Simulation summary

Calculations on Mg3Ag2Cd3 (P-62m) with r2SCAN yield an average volume per atom of 20.0 Å^3/atom.